First-principles data

When atokite (Pd3Sn) (+1% uniaxial strain along [111]) is calculated with rev-vdW-DF2, the elastic strain energy is 0.972 meV atom⁻¹ and the uniaxial stress (tension positive) is 1.944 GPa.
We ran PBE+D3(BJ) on Cu2GaInSe4 [No. 82] (+2.4% biaxial strain in the (001) plane) (remark: doubtful: it includes the strain energy of another functional's geometry) and found that its elastic strain energy is 2.671 meV atom⁻¹.
When zinc-blende AlP (+1% biaxial strain in the (110) plane, other dimensions held) is calculated with GFN1-xTB (tight binding), the elastic strain energy is 2.096 meV atom⁻¹ and the ⟨σ∥⟩ (tension positive) is 1.527 GPa.
We ran GFN1-xTB (tight binding) on In2Ga2N3As [No. 25] (+1% biaxial strain in the (100) plane) and found that its elastic strain energy is 1.512 meV atom⁻¹ and its ⟨σ∥⟩ (tension positive) is 1.428 GPa.
When In6PAs4Sb [No. 156] (+1.2% uniaxial strain along [0001]) is calculated with PBE, the elastic strain energy is 1.003 meV atom⁻¹ and the uniaxial stress (tension positive) is 0.973 GPa.
We ran r2SCAN on CdZnSn4O10 [No. 38] (+1% biaxial strain in the (010) plane) and found that its elastic strain energy is 1.906 meV atom⁻¹ and its ⟨σ∥⟩ (tension positive) is 2.432 GPa.
We ran LDA on MoSeTe [No. 187] (+1.2% biaxial strain in the (0001) plane) and found that its elastic strain energy is 3.451 meV atom⁻¹ and its ⟨σ∥⟩ (tension positive) is 2.319 GPa.
We ran MACE-MPA-0 (machine-learned potential) on Ru4GeSi3 [No. 146] (+1.5% uniaxial strain along [0001]) and found that its elastic strain energy is 2.788 meV atom⁻¹ and its uniaxial stress (tension positive) is 4.396 GPa.
When Fe5B2P [I4/mcm] (+3% biaxial strain in the (001) plane) is calculated with PET-OMat-S (machine-learned potential), the elastic strain energy is 15.04 meV atom⁻¹ and the ⟨σ∥⟩ (tension positive) is 8.342 GPa.
We ran GFN1-xTB (tight binding) on InGaN2 [No. 156] (+3% uniaxial strain along [11-20], other dimensions held) and found that its elastic strain energy is 5.335 meV atom⁻¹ and its uniaxial stress (tension positive) is 3.841 GPa.
When ScGaN2 [No. 156] (+3% biaxial strain in the (11-20) plane) is calculated with PBEsol, the elastic strain energy is 17.47 meV atom⁻¹ and the ⟨σ∥⟩ (tension positive) is 7.503 GPa.
When NiRu [No. 166] (+3.6% biaxial strain in the (0001) plane, other dimensions held) is calculated with CHGNet 0.3.0 (machine-learned potential), the elastic strain energy is 47.48 meV atom⁻¹ and the ⟨σ∥⟩ (tension positive) is 15.49 GPa.
We ran PBE on Ca2Au2Pb [No. 127] (+1% uniaxial strain along [110]) (remark: doubtful) and found that its elastic strain energy is 0.630 meV atom⁻¹.
We ran Stillinger-Weber (force field) on Zn2SeS [No. 156] (-1% uniaxial strain along [11-20]) and found that its elastic strain energy is 0.566 meV atom⁻¹ and its uniaxial stress (tension positive) is -0.855 GPa.
We ran EAM (force field) on Co3Ni3Cu2 [Pmm2] (+2% biaxial strain in the (100) plane) and found that its elastic strain energy is 8.145 meV atom⁻¹ and its ⟨σ∥⟩ (tension positive) is 5.547 GPa.
When 3C-SiC [F-43m] (+1% biaxial strain in the (001) plane) is calculated with PET-MAD-S 1.6 (machine-learned potential), the elastic strain energy is 2.494 meV atom⁻¹ and the ⟨σ∥⟩ (tension positive) is 3.814 GPa.
When CaBi2SnO6 [No. 148] (+1.5% biaxial strain in the (0001) plane, other dimensions held) is calculated with PBE+D3(BJ), the elastic strain energy is 4.930 meV atom⁻¹ and the ⟨σ∥⟩ (tension positive) is 3.278 GPa.
When Pt3Al7 [Im-3m] (-3% biaxial strain in the (110) plane, other dimensions held) is calculated with PET-MAD-S 1.6 (machine-learned potential), the elastic strain energy is 27.56 meV atom⁻¹ and the ⟨σ∥⟩ (tension positive) is -9.309 GPa.
When ZrTiO4 [No. 31] (-1.5% biaxial strain in the (001) plane) is calculated with PET-OMat-S (machine-learned potential), the elastic strain energy is 4.777 meV atom⁻¹ and the ⟨σ∥⟩ (tension positive) is -4.370 GPa.
When Cs2Sn4Cl5Br5 [No. 8] (+2.4% uniaxial strain along [100]) is calculated with PET-OMAD-S (machine-learned potential), the elastic strain energy is 1.471 meV atom⁻¹ and the uniaxial stress (tension positive) is 0.496 GPa.
When AlB5N6 [No. 155] (+1.6% uniaxial strain along [11-20], other dimensions held) is calculated with MACE-MPA-0+D3(BJ) (machine-learned potential), the elastic strain energy is 4.701 meV atom⁻¹ and the uniaxial stress (tension positive) is 9.947 GPa.
When WMo3S8 [Cm] (+1% uniaxial strain along [010]) is calculated with GFN1-xTB (tight binding) (remark: doubtful: it relaxed to a cell whose proportions differ from the given one's by over 8%), the elastic strain energy is 0.824 meV atom⁻¹ and the uniaxial stress (tension positive) is 1.482 GPa.
When HfZrNbN3 [No. 156] (+1.5% biaxial strain in the (0001) plane, other dimensions held) is calculated with PET-OMat-S (machine-learned potential), the elastic strain energy is 8.930 meV atom⁻¹ and the ⟨σ∥⟩ (tension positive) is 7.954 GPa.
When ScAlN2 [No. 123] (+2.4% biaxial strain in the (100) plane) is calculated with PBEsol, the elastic strain energy is 18.08 meV atom⁻¹ and the ⟨σ∥⟩ (tension positive) is 11.90 GPa.
We ran PBEsol on wurtzite-derived beta-CuGaO2 (-1.5% biaxial strain in the (100) plane) and found that its elastic strain energy is 3.178 meV atom⁻¹ and its ⟨σ∥⟩ (tension positive) is -2.923 GPa.
We ran LDA on SnSi3 [P-4m2] (+3% biaxial strain in the (001) plane, other dimensions held) and found that its elastic strain energy is 21.35 meV atom⁻¹ and its ⟨σ∥⟩ (tension positive) is 4.785 GPa.
We ran r2SCAN on SnGeTe2 [No. 12] (+1.5% biaxial strain in the (100) plane) and found that its elastic strain energy is 2.552 meV atom⁻¹ and its ⟨σ∥⟩ (tension positive) is 0.887 GPa.
When Ga2AlPAs2 [I-4m2] (+2% biaxial strain in the (001) plane) is calculated with PET-MAD-S 1.6 (machine-learned potential), the elastic strain energy is 5.915 meV atom⁻¹ and the ⟨σ∥⟩ (tension positive) is 2.123 GPa.
When CoFe [No. 12] (+1.5% uniaxial strain along [010]) is calculated with SevenNet-0 (machine-learned potential), the elastic strain energy is 0.849 meV atom⁻¹ and the uniaxial stress (tension positive) is 1.749 GPa.
When TeSe3 [No. 123] (+0.8% uniaxial strain along [001]) is calculated with r2SCAN (remark: doubtful), the elastic strain energy is 0.261 meV atom⁻¹.
When K2MoCl6 [No. 225] (+0.75% biaxial strain in the (111) plane) is calculated with PET-OMat-S (machine-learned potential), the elastic strain energy is 0.204 meV atom⁻¹ and the ⟨σ∥⟩ (tension positive) is 0.157 GPa.
When In2AlGaAs4 [No. 6] (+1.5% uniaxial strain along [100], other dimensions held) is calculated with SevenNet-l3i5 (machine-learned potential), the elastic strain energy is 1.645 meV atom⁻¹ and the uniaxial stress (tension positive) is 1.319 GPa.